We ran HSE06+D3(BJ) on ordered Hf0.5Zr0.5Se0.75S0.5Te0.75 [Pm] (remark: doubtful: the cell and its end members may not have kept one structure) and found that its mixing energy relative to Hf2Zr2S5Te3 and Hf2Zr2Se5Te3 in the Pm structure is 2.981 meV/atom.
When ordered Hf0.5Zr0.5SeS0.25Te0.75 [Pm] is calculated with optPBE-vdW (remark: doubtful: the cell and its end members may not have kept one structure), the mixing energy relative to Hf2Zr2S5Te3 and Hf2Zr2Se5Te3 in the Pm structure is 0.844 meV/atom.
We ran r²SCAN+D3(BJ) on ordered Hf0.5Zr0.5Se0.25STe0.75 [Pm] (remark: doubtful: the cell and its end members may not have kept one structure) and found that its mixing energy relative to Hf2Zr2S5Te3 and Hf2Zr2Se5Te3 in the Pm structure is 0.345 meV/atom.